Calculated properties

Li2Ag2Au2InAl (space group P-4m2); r2SCAN; density of states at the Fermi energy including spin-orbit interaction: 0.26 per eV per atom
AuCuBa2O4 (space group P4/mmm); r2SCAN; density of states at the Fermi energy including spin-orbit interaction: 0.45 per eV per atom
Zn3TlCs2F12 (space group R-3m); r2SCAN; density of states at the Fermi energy including spin-orbit interaction: 0.21 per eV per atom
Al4Au2La3 (space group C2/m); r2SCAN; density of states at the Fermi energy including spin-orbit interaction: 0.73 per eV per atom
Mo6W5V (space group Immm); r2SCAN; density of states at the Fermi energy including spin-orbit interaction: 0.43 per eV per atom
Ga3Au2Zr2 (space group Cmcm); r2SCAN; density of states at the Fermi energy including spin-orbit interaction: 0.38 per eV per atom
Au2SnBi (space group Pmmn); r2SCAN+rVV10; density of states at the Fermi energy including spin-orbit interaction: 0.39 per eV per atom
La4GeTeS2 (space group P2/m); r2SCAN+rVV10; density of states at the Fermi energy including spin-orbit interaction: 0.38 per eV per atom
PaY2Li3Te6 (space group C2/m); r2SCAN+rVV10; density of states at the Fermi energy including spin-orbit interaction: 0.54 per eV per atom
La5Sb2AsN (space group P4/mmm); r2SCAN+rVV10; density of states at the Fermi energy including spin-orbit interaction: 0.70 per eV per atom
Pt3Ni4Co (space group P4/mmm); r2SCAN; density of states at the Fermi energy including spin-orbit interaction: 1.11 per eV per atom; atomisation energy per atom including spin-orbit effects: 4.86 eV per atom
IrSrGeSi2 (space group I4mm); r2SCAN; density of states at the Fermi energy including spin-orbit interaction: 0.37 per eV per atom
PtMgSr (space group Pnma); r2SCAN; density of states at the Fermi energy including spin-orbit interaction: 0.31 per eV per atom
AgNbHf2 (space group P4/mmm); r2SCAN; density of states at the Fermi energy including spin-orbit interaction: 0.91 per eV per atom
Ga2Zn3Au8 (space group Cmmm); r2SCAN; density of states at the Fermi energy including spin-orbit interaction: 0.28 per eV per atom
TaPd5Pt2 (space group Pbam); r2SCAN; density of states at the Fermi energy including spin-orbit interaction: 0.66 per eV per atom